Computed values

PBEsol on HSE06 geometries run on gallium nitride (GaN), pair made of a Ge substitutional on Ga and a Mn substitutional on Ga, charge +1, spin 2, about C1 symmetry, nucleus: Ga with 4 N at 1.94 to 1.95 Å, 3.16 Å from the atom with the most spin finished: C_Q(⁶⁹Ga) = 2.85 MHz, net unpaired spin inside the atomic Voronoi polyhedron = 0.016 electrons
r²SCAN on HSE06 geometries run on beta-gallium(III) oxide, pair made of a Hf substitutional on Ga and a Li substitutional on Ga, charge +1, spin 1, on the Ga site with 4 O at a mean 1.84 Å and the Ga site with 6 O at a mean 2.00 Å, about C1 symmetry, nucleus: Ga with 6 O at 1.92 to 2.09 Å, 2.02 Å from the atom with the most spin finished: C_Q(⁶⁹Ga) = 11.8 MHz, net unpaired spin inside the atomic Voronoi polyhedron = -0.007 electrons